DFT results

| Compound | Case | Functional | Remark | Nuclear quadrupole coupling constant C_Q of ¹⁷O [MHz] | Quadrupolar asymmetry parameter η_Q |
|---|---|---|---|---|---|
| non-crystalline InGaZnO4 | O atom (bonded to 2 Ga and 1 Zn; 3.42 Å from the defect) at interstitial H (charge -1; as a hydroxyl; nearest metals Ga at 2.5 Å, Ga at 2.7 Å, In at 2.7 Å, Zn at 2.7 Å and Ga at 2.8 Å) | r2SCAN | such values missed their lab check; a learned potential made the glass; it may ionize in a larger cell; metals trap two of the electrons, and in HSE06 such forms are almost never as stable as charge +1; includes a lasting rearrangement of the glass | 5.82 | 0.40 |